| formula | system | functional | remark | local s spin magnetization inside the PAW sphere [electrons] | n_p↑ − n_p↓ within the atomic PAW sphere [electrons] |
|---|---|---|---|---|---|
| amorphous InGaZnO4 of low density (5.24 g/cm³) | O atom (neighbours Ga at 1.89 Å (which has 3 O), Zn at 1.99 Å (4 O), In at 2.16 Å (6 O), In at 2.39 Å (5 O); 3.27 Å from the defect) at an O vacancy (charge +1; the missing O was bonded to 1 In, 1 Ga and 1 Zn; nearest metals Ga at 1.7 Å, In at 2.2 Å, Zn at 3.0 Å, Zn at 3.4 Å and Zn at 3.8 Å) | LAK on r²SCAN geometries | a learned potential made the glass; this form is never the stable one in HSE06 | 0.003 | 0.054 |